Calculated properties

According to r2SCAN+rVV10, MgIn3SnP5 (space group P1) has a crystal density of 4.23 g/cm³, an energy relative to competing phases of 5 meV atom⁻¹ and a crystal binding energy relative to isolated atoms of 3.46 eV/atom.
At the r2SCAN meta-GGA level, Pb7Mn2Si6O21 (space group P-1) shows a crystal density of 6.46 g/cm³, an energy relative to competing phases of 18 meV atom⁻¹ and a crystal binding energy relative to isolated atoms of 5.42 eV/atom.
According to r2SCAN+rVV10, Cs2Cd5Sb4 (space group Cmcm, No. 63) has a crystal density of 6.19 g/cm³, an energy relative to competing phases of -28 meV atom⁻¹ and a crystal binding energy relative to isolated atoms of 2.14 eV/atom.
According to r2SCAN meta-GGA, Na2Li2Ba5Pb2Sb4 (space group P-3m1, No. 164) has a crystal density of 5.28 g/cm³, an energy relative to competing phases of 30 meV atom⁻¹ and a crystal binding energy relative to isolated atoms of 3.07 eV/atom.
At the r2SCAN+rVV10 level, Tl2Mg3Te4 (space group P-3m1, No. 164) shows a crystal density of 5.45 g/cm³, an energy relative to competing phases of 49 meV atom⁻¹ and a crystal binding energy relative to isolated atoms of 2.99 eV/atom.
According to r2SCAN meta-GGA, V3B7 (space group C2/m) has a crystal density of 4.74 g/cm³, a crystal binding energy relative to isolated atoms of 6.41 eV/atom and a density of states at the Fermi level of 0.23 per eV per atom.
At the r2SCAN meta-GGA level, Fe4CoRh (space group P3m1, No. 156) shows a crystal density of 8.76 g/cm³, an energy relative to competing phases of 20 meV atom⁻¹, a crystal binding energy relative to isolated atoms of 4.97 eV/atom and a density of states at the Fermi level of 0.30 per eV per atom.
At the r2SCAN meta-GGA level, LiGa3Al6SnAs10 (space group R3m, No. 160) shows a crystal density of 4.22 g/cm³, an energy relative to competing phases of 11 meV atom⁻¹ and a crystal binding energy relative to isolated atoms of 3.57 eV/atom.
According to DFT (PBEsol), Be12SiB6 (space group Pmm2, No. 25) has a crystal density of 2.24 g/cm³ and a density of states at the Fermi level of 0.13 per eV per atom.
According to DFT (PBEsol), Ta3Os (space group P4/mmm, No. 123) has a crystal density of 18.32 g/cm³, an energy relative to competing phases of 61 meV atom⁻¹ and a density of states at the Fermi level of 0.36 per eV per atom.
At the r2SCAN meta-GGA level, ZrWRe2N6 (space group C2221, No. 20) (spin polarisation off) shows a crystal density of 10.63 g/cm³ and a crystal binding energy relative to isolated atoms of 6.47 eV/atom.
At the r2SCAN+rVV10 level, Ge3Ir2Te3 (space group R-3, No. 148) shows a crystal density of 9.04 g/cm³, an energy relative to competing phases of 36 meV atom⁻¹ and a crystal binding energy relative to isolated atoms of 4.72 eV/atom.
At the r2SCAN meta-GGA level, LaO2 (space group I4/mmm, No. 139) shows a crystal density of 5.96 g/cm³, an energy relative to competing phases of 254 meV atom⁻¹, a crystal binding energy relative to isolated atoms of 6.09 eV/atom and a density of states at the Fermi level of 0.21 per eV per atom.
At the r2SCAN meta-GGA level, NaAlF4 (space group Cmcm, No. 63) shows a crystal density of 2.96 g/cm³, an energy relative to competing phases of 2 meV atom⁻¹ and a crystal binding energy relative to isolated atoms of 4.97 eV/atom.
According to r2SCAN+rVV10, LaTe3S (space group P4/nmm, No. 129) has a crystal density of 6.14 g/cm³, a crystal binding energy relative to isolated atoms of 4.13 eV/atom and a density of states at the Fermi level of 0.273 per eV per atom.
According to r2SCAN meta-GGA, Ba2Pd (space group R-3m, No. 166) has a crystal density of 4.55 g/cm³, an energy relative to competing phases of -21 meV atom⁻¹, a crystal binding energy relative to isolated atoms of 3.18 eV/atom and a density of states at the Fermi level of 0.47 per eV per atom.
According to r2SCAN meta-GGA, BaCd3Sn4P8 (space group P-4) has a crystal density of 4.53 g/cm³, an energy relative to competing phases of 134 meV atom⁻¹ and a crystal binding energy relative to isolated atoms of 3.03 eV/atom.
According to r2SCAN meta-GGA, Gd2W3O12 (space group Ia-3d) has a crystal density of 5.22 g/cm³, an energy relative to competing phases of 68 meV atom⁻¹ and a crystal binding energy relative to isolated atoms of 6.65 eV/atom. Measurements on Gd2W3O12 (C2/c) find a density of 7470 kg/m³.
According to r2SCAN meta-GGA, Be7SiN6 (space group P42/nnm) has a crystal density of 2.93 g/cm³, an energy relative to competing phases of 131 meV atom⁻¹ and a crystal binding energy relative to isolated atoms of 5.42 eV/atom.
At the r2SCAN meta-GGA level, CsSnBi (space group Pnma, No. 62) shows a crystal density of 5.29 g/cm³, an energy relative to competing phases of 7 meV atom⁻¹ and a crystal binding energy relative to isolated atoms of 2.44 eV/atom.
According to r2SCAN meta-GGA, CrFe3Si4 (space group P21, No. 4) has a crystal density of 6.12 g/cm³, an energy relative to competing phases of 23 meV atom⁻¹, a crystal binding energy relative to isolated atoms of 4.76 eV/atom and a density of states at the Fermi level of 0.46 per eV per atom.
According to r2SCAN meta-GGA, TiCo4Be3 (space group Im-3m) has a crystal density of 6.69 g/cm³, an energy relative to competing phases of 77 meV atom⁻¹, a crystal binding energy relative to isolated atoms of 4.56 eV/atom and a density of states at the Fermi level of 0.40 per eV per atom.
At the HSE06 hybrid DFT level, In3Ga3TeSe5Cl6 (space group P-1, No. 2) shows a crystal density of 3.87 g/cm³ and an energy relative to competing phases of 22 meV atom⁻¹.
According to r2SCAN meta-GGA, LaZn13 (space group Fm-3c, No. 226) has a crystal density of 7.51 g/cm³, an energy relative to competing phases of -19 meV atom⁻¹, a crystal binding energy relative to isolated atoms of 1.90 eV/atom and a density of states at the Fermi level of 0.25 per eV per atom.
At the r2SCAN+U level, MgRh2TiO6 (space group R3, No. 146) shows a crystal density of 6.00 g/cm³ and an energy relative to competing phases of 41 meV atom⁻¹.
At the r2SCAN+rVV10 level, Tl2Hg2ZnS4 (space group C2/c, No. 15) shows a crystal density of 7.63 g/cm³ and an energy relative to competing phases of 6 meV atom⁻¹.
At the r2SCAN meta-GGA level, Ni3Ge2 (space group Pmma, No. 51) shows a crystal density of 8.53 g/cm³, an energy relative to competing phases of 10 meV atom⁻¹, a crystal binding energy relative to isolated atoms of 4.60 eV/atom and a density of states at the Fermi level of 0.52 per eV per atom.
According to r2SCAN+rVV10, Hg3HfTe2Br6 (space group P-3m1) has a crystal density of 6.29 g/cm³, an energy relative to competing phases of -14 meV atom⁻¹ and a crystal binding energy relative to isolated atoms of 2.81 eV/atom.
At the r2SCAN+U level, GeW2O6 (space group P42/mnm, No. 136) shows a crystal density of 9.15 g/cm³ and an energy relative to competing phases of 14 meV atom⁻¹.
At the r2SCAN meta-GGA level, PaReCo (space group Imma, No. 74) shows a crystal density of 15.69 g/cm³, an energy relative to competing phases of 68 meV atom⁻¹, a crystal binding energy relative to isolated atoms of 6.36 eV/atom and a density of states at the Fermi level of 1.10 per eV per atom.
At the r2SCAN meta-GGA level, NH4Ga4F12 (space group I-43m, No. 217) shows a crystal density of 3.67 g/cm³, an energy relative to competing phases of 136 meV atom⁻¹, a crystal binding energy relative to isolated atoms of 3.89 eV/atom and a density of states at the Fermi level of 0.05 per eV per atom.
According to r2SCAN meta-GGA, CoS (space group R3m, No. 160) has a crystal density of 5.74 g/cm³, an energy relative to competing phases of 142 meV atom⁻¹, a crystal binding energy relative to isolated atoms of 4.21 eV/atom and a density of states at the Fermi level of 0.36 per eV per atom. As measured, CoS (P63/mmc) has a cohesive energy of 4.1 eV per atom. As measured, CoS (amorphous) has a density of 5.45 g/cm³.